crystal & symmetry & case & method & remark & result & expt. \\
\hline
Ti2PSb & P63/mmc & - & HSE & - & density of states within about 0.4 eV of the Fermi energy 0.310 states/eV per atom & - \\
rubidium permanganate & Pnma & Tc_Mn, 1 out of 4 & DFT-LDA & doubtful: it includes the strain energy of another functional's geometry & substitution energy -1.36 eV & - \\
Ni2Si & P-62m & (10-10) surface, 22.1 Å film & r²SCAN & - & work function Φ 4.99 eV & Ni2Si (Pnma): work function = 4.9 eV \\
GaMnRh2 & Fm-3m & - & HSE & - & density of states within about 0.2 eV of the Fermi energy 0.256 states/eV per atom; spin polarisation of the electronic states near the Fermi level 2.22 %; maximum local spin moment 4.189 μ_B & - \\
Cs2TeI4 & I4/mmm & - & SevenNet-l3i5 (machine-learned potential) & - & K0 7 GPa & - \\
BiCa2O6Sc & P2_1/c & - & MS1 & - & harmonic mean of the directional hole effective masses 1.838 m_e & - \\
SrHBr2 & Pm & - & DFT-LDA & doubtful: it includes the strain energy of another functional's geometry & formation energy -1.85 eV per atom & - \\
Ba4ClSbTe2 & I4/mmm & F_Cl, 1 out of 5 & HSE & - & theoretical maximum bandgap in the neighbourhood of the Fermi energy 1.354 eV; theoretical highest occupied to lowest unoccupied eigenvalue gap 1.354 eV & - \\
FIRb & - & (101)-oriented slab, slab thickness of about 8 Å, indexed in the ordered cell, Rb atoms nearest the surface replaced with Na & HISS & - & ionisation energy 6.07 eV & - \\
SrCo4Ge6 & - & (001) film, about 8 Å thick (on the ordered crystal's own axes), with Pb for the outermost Ge & r²SCAN & - & density of states within about 0.2 eV of the Fermi energy 0.459 states/eV per atom & - \\
AsBeNa & P6_3/mmc & Sr_Na, 1 out of 8 & PET-OMat-S (machine-learned potential) & - & substitution energy -0.88 eV & - \\
Al6Co2Ni3Ru & P2/m & In_Al (site 2 of 3), 16.7% In-doped & r²SCAN & - & density of states within about 0.4 eV of the Fermi energy 0.366 states/eV per atom; spin polarisation of the electronic states near the Fermi level 14.78 %; total spin magnetic moment of the cell 1.197 μ_B; maximum local spin moment 0.772 μ_B & - \\
Ni3W(0001) & P6_3/mmc & slab thickness = 8.4 Å & MACE-MPA-0 (machine-learned potential) & - & surface formation energy 2.54 J m-2 & - \\
Bi2La3Te & P-3m1 & Va_Te^×, 24-atom supercell, elemental reference states & DFT-LDA & doubtful: it includes the strain energy of another functional's geometry & defect formation enthalpy ΔHf 4.53 eV & - \\
FeTi4Zn(1 0 1) & P4/mmm & slab thickness = 11.3 Å & r²SCAN & doubtful: it includes the strain energy of another functional's geometry & surface formation energy 2.34 J m-2 & - \\
TaWMo14 & P4/mmm & Nb substituting for Mo (site 3 of 5), 1 in 28 & r²SCAN+SOC & - & density of states within about 0.4 eV of the Fermi energy 0.503 states/eV per atom & - \\